{"compound": "amorphous InGaZnO4 of low density (5.24 g/cm³)", "system": "Zn atom (bonded to 3 O; to 4 O without the defect; 2.53 Å from the defect) at an O vacancy holding one H (charge -1; as H on metal; the missing O was bonded to 1 In and 2 Zn; nearest metals In at 1.7 Å, Zn at 1.8 Å, Zn at 1.9 Å, Zn at 2.5 Å and Zn at 3.2 Å)", "method": "LAK on r2SCAN geometries", "remark": "such values missed their lab check; a learned potential made the glass; metals trap two of the electrons, and in HSE06 such forms are almost never as stable as charge +1", "quadrupole coupling C_Q of ⁶⁷Zn [MHz]": 50.8}